Calculated properties

Formula; Case; Theory; Remark; Result
Cl-terminated Si(100)-(2×1) (one Cl per dimer atom); one impact of a neutral 25 eV Xe atom, incident along the normal, aimed at a point 0.1 Å from the highest Si atom, on a line that passes 0.75 Å from Cl 1.9 Å above the top and 0.10 Å from Si at the top, slab at 0 K; r2SCAN molecular dynamics; one trajectory, not a mean; "end-of-run kinetic energy of the non-escaping atoms at t = 654 fs 4.78 eV; net potential energy gained by the end of the 654 fs simulation 8.63 eV; E_diss (damping into the surrounding solid, end of the 654 fs run) 8.81 eV"
β-phase Si3N4(0001), clean and reconstructed; one impact of a neutral 25 eV N atom, incident along the normal, aimed at a point 0.1 Å from the highest Si atom, on a line that passes 0.10 Å from Si 0.6 Å below the top and 1.66 Å from N at the top, slab at 0 K; r2SCAN molecular dynamics; one trajectory, not a mean; "end-of-run kinetic energy of the non-escaping atoms at t = 248 fs 4.50 eV; net potential energy gained by the end of the 248 fs simulation 5.93 eV; E_diss (damping into the surrounding solid, end of the 248 fs run) 11.30 eV"